DFT results

We ran r2SCAN+rVV10 on F8NbRh (space group P-1) and found that its formation energy per atom is -2.74 eV per atom.
When LiBO2 (space group I-42d) is calculated with the RPA on formation and cohesion (on r2SCAN's orbitals), the compound formation energy from RPA total energies is -2.61 eV per atom and the atomisation energy per atom within the random phase approximation (RPA) is 5.59 eV per atom. In experiments on LiBO2 (P21/c), the formation enthalpy is -1032.2 kJ/mol (298.15 K).
We ran HSE06 on Al2O5Si (space group Pnnm) and found that its calculated E_gap is 6.83 eV. When it is measured, the band gap is 9.2 eV (andalusite, 300 K, normal-incidence specular reflectance).
We ran r2SCAN+rVV10 on Ga13Se6 (space group P-3) (no spin) and found that its volumetric mass density is 5.27 g cm⁻³, its cohesive energy per atom is 3.29 eV per atom and its electronic density of states at the Fermi level N(EF) is 0.138 per eV per atom.
When FeCo2RhPd2 (space group Amm2) is calculated with r²SCAN, the magnetization M is 1.52 μB per atom.
We ran r²SCAN on HfN3NiY (space group P4/nmm) and found that its volumetric mass density is 8.73 g cm⁻³, its decomposition energy ΔEd (compound minus competing phases) is 310 meV/atom, its cohesive energy per atom is 6.00 eV per atom and its electronic density of states at the Fermi level N(EF) is 0.24 per eV per atom.
When vanadium monoxide (space group Pm-3m) is calculated with r²SCAN, the maximum atomic magnetic moment μ_max is 0.63 μ_B, the magnetization is 0.05 T, the magnitude of the spin polarization at the Fermi level is 15 % and the energy gain of the FM state over the most stable alternative spin configuration is -8 meV per magnetic atom.
We ran r2SCAN+U+rVV10 on iron(III) tantalate (space group C2/m) and found that its maximum atomic magnetic moment μ_max is 3.91 μ_B, its magnetization is 0.00 T and its energy gain of the FM state over the most stable alternative spin configuration is -81 meV per magnetic atom. Measurements on FeTaO4 (P42/mnm) find an ordered moment of 2.96 μB (for Fe, 77 K).
When Nb3P4 (space group P21/c) is calculated with r2SCAN+rVV10, the formation energy per atom is -0.87 eV per atom.
We ran r2SCAN+DMFT at 600 K with a fixed double counting, paramagnetic on Co6Ga6Sc (space group Immm) (double counting: fixed, bands: r2scan, kelvin: 600) and found that its DMFT spectral gap in the paramagnetic state is 0.0 eV, its maximum single-axis long-lived local moment of the paramagnetic phase from DMFT is 0.35 μ_B and its largest DMFT instantaneous local moment m_inst along the spin quantisation axis is 1.44 μ_B.
We ran HSE06 on I2SeSr2 (space group R-3m) and found that its calculated Eg (direct) is 4.37 eV.
We ran r2SCAN+rVV10 on GaCrGeS5 (space group P-1) and found that its formation energy per atom is -0.73 eV per atom.